At the PBE0@PBE level, KYF4 [#166] shows a computed E_gap of 10.24 eV.
At the DFT-r2SCAN level, HfSiC2 [#156] (remark: doubtful) shows a hole effective mass (harmonic mean over directions) of 3.231 m_e.
At the DFT-PBEsol level, TiO2 [#137] shows a computed E_gap of 2.48 eV. As measured, TiO2 (phase not stated) has a band gap of 3.0 eV (bulk).
According to rev-vdW-DF2, TlGaSeTe [#8] has a volume per atom of 28.3 Å³/atom.
According to MACE-MPA-0 (machine-learned potential), Hg3S2Se [#156] has a volume per atom of 28.4 Å³/atom.
At the DFT-PBEsol level, Ba2TiSnO6 [#123] shows a computed E_gap of 1.86 eV.
According to r2SCAN+D3(BJ), TiTa [Cmmm] has a total density of states (TDOS) at E_F of 1.672 states/eV per atom and an average band velocity magnitude at E_F of 3.667 10⁵ m/s.
At the MACE-MPA-0 (machine-learned potential) level, NaLiTa2O6 [#65] shows a volume per atom of 12.0 Å³/atom.
According to PET-OMat-S (machine-learned potential), Co3PdPt3 [#146] has an elastic constant C44 of 57.15 GPa.
At the DFT-PBEsol level, TiHf3C3N [#160] ((0001) biaxial strain, ε_∥ = +1%, ε_⊥ = 0) shows a computed E_gap of 0.00 eV.
At the DFT-PBE level, Ca2TiSiO6 [#123] shows a computed E_gap of 2.24 eV.
According to PET-MAD-S 1.6 (machine-learned potential), InBPAs [#25] has a volume per atom of 18.9 Å³/atom.